Computed values

When rhombohedral SrGeCl in R3̄m, No. 166 is calculated with DFT (PBEsol), the compression modulus is 18 GPa.
We ran DFT (r2SCAN) on orthorhombic CuGe₂P₃ in Imm2, No. 44 and found that its density ρ is 4.365 g cm⁻³, its mean nearest-neighbour distance is 2.270 Å, its unit-cell edge length a is 3.783 Å, its cell parameter along the b axis is 11.31 Å, its cell length c is 5.367 Å and its ⟨d⟩ from the P site to its 4 NNs is 2.318 Å. Experimentally, CuGe2P3 (phase not stated) has a density of 4.318 g/cm³.
We ran hybrid DFT (HSE06) on monoclinic ordered In₀.₄Ga₀.₄Al₀.₂As₀.₄P₀.₆ in Cm, No. 8 (remark: doubtful: it includes the strain energy of another functional's geometry) and found that its ΔE_mix vs. Imm2 In₂Ga₂AlP₅ and Imm2 In₂Ga₂AlAs₅ is 3.325 meV per atom.
We ran r2SCAN+D3(BJ) on monoclinic intermetallic MgPd₂Ag in C2/m, No. 12 and found that its average DOS within approximately ±0.4 eV of the Fermi level is 0.276 states/eV per atom.
When PtS2Cl2 in C2/m (+2.4% uniaxial strain along [010], other dimensions held) is calculated with HSE06+D3, the calculated Eg^dir is 1.261 eV, the strain energy per atom is 4.853 meV per atom and the axial stress under uniaxial loading (tensile positive) is 3.147 GPa.
When cubic intermetallic LiTiPdIn in F4̄3m, No. 216 is calculated with SevenNet-l3i5 (machine-learned potential), the volume is 16.2 Å³ per atom.
When Cu3Au-type Ni₃Mn (+1.6% (001) biaxial strain) is calculated with DFT (r2SCAN) (remark: without LO-TO splitting), the maximum zone-center phonon frequency (no LO-TO splitting) is 295 1/cm.
We ran DFT (PBEsol) on cubic intermetallic LaCd₂ in Fd3̄m, No. 227 and found that its compression modulus is 59 GPa.
We ran DD-RSH-CAM on tetragonal potassium strontium niobium oxide (KSr₂Nb₃O₁₀) in P4/mmm, No. 123 and found that its calculated Eg^dir is 4.729 eV.
We ran hybrid DFT (HSE06) on cubic ordered Sc₃Si₀.₅Ge₀.₅C in Fm3̄m, No. 225 (+1.6% (001) biaxial strain) (remark: without LO-TO splitting) and found that its maximum zone-center phonon frequency (no LO-TO splitting) is 613 1/cm.
We ran HSE12 on tetragonal CaN₂ (calcium diazenide) in I4/mmm, No. 139 and found that its average DOS within approximately ±0.2 eV of the Fermi level is 0.305 states/eV per atom and its mean Fermi speed is 7.471 10⁵ m/s.
When trigonal intermetallic CuAl₅ in P3̄m1, No. 164 is calculated with DFT (r2SCAN), the volume is 15.1 Å³ per atom.
When ScRhCuSi in F-43m is calculated with PET-OMAD-S (machine-learned potential) (remark: without LO-TO splitting), the maximum zone-center phonon frequency (no LO-TO splitting) is 290 1/cm.
We ran DFT (PBEsol) on trigonal cobalt tin germanide (Co₂SnGe₂) in P3̄m1, No. 164 and found that its compression modulus is 137 GPa.
We ran SevenNet-0 (machine-learned potential) on orthorhombic VPSe in Immm, No. 71 and found that its lowest zone-centre optic mode frequency (negative when imaginary) is 108.9 1/cm.
When ZrAuCd2 in P4/mmm is calculated with hybrid DFT (HSE06), the volume is 20.4 Å³ per atom.
We ran DFT (LDA) on monoclinic ZnMg₂C₃N₆ in C2/m, No. 12 (remark: doubtful: it includes the strain energy of another functional's geometry) and found that its formation energy is -0.59 eV atom⁻¹.
We ran DFT (PBEsol) on monoclinic ZnCu₂SiS₂Se₂ in C2, No. 5 and found that its shear sound speed (polycrystalline) is 2.637 km s⁻¹ and its Debye temperature from elastic constants is 329.2 K.
We ran DFT (r2SCAN) on β-beryllium oxide and found that its arithmetic mean of the Voigt and Reuss shear moduli is 138.2 GPa, its VRH Young's modulus is 339.6 GPa, its elastic modulus C11 is 345.2 GPa, its elastic modulus C12 is 135.5 GPa and its elastic modulus C13 is 111.6 GPa. In the lab, BeO (P63mc) shows a shear modulus of 145 GPa (ceramic, sample density 2.84 g/cm3, not fully dense) and a Young's modulus of 350 GPa (ceramic, 99.5% pure).
When monoclinic intermetallic Y₂Zn₃Al in Cm, No. 8 is calculated with DFT (PBEsol), the average DOS within approximately ±0.2 eV of the Fermi level is 0.559 states/eV per atom, the arithmetic mean of the Voigt and Reuss shear moduli is 48.43 GPa, the VRH Young's modulus is 119.8 GPa, the intraband plasma frequency ωp (isotropic average) is 3.444 eV, the ⟨ρλ⟩ (orientational average) is 18.23 10⁻¹⁶ Ω m² and the VRH Poisson's ratio is 0.237.
When orthorhombic InCa₂PN₄ in Pmn2₁, No. 31 is calculated with DD-RSH-CAM, the calculated Eg^dir is 2.651 eV.
When orthorhombic intermetallic IrRhIn₂ in Pmmm, No. 47 is calculated with hybrid DFT (HSE06), the calculated energy gap is 0.00 eV.
When monoclinic BaSbO₃ in C2/m, No. 12 is calculated with DFT (PBEsol) (remark: doubtful), the effective mass of electrons is 0.28 mₑ.
We ran r2SCAN+D3(BJ) on monoclinic BiSb₃STe₅ in Pm, No. 6 (-1.2% [001] uniaxial strain) and found that its volume is 31.8 Å³ per atom.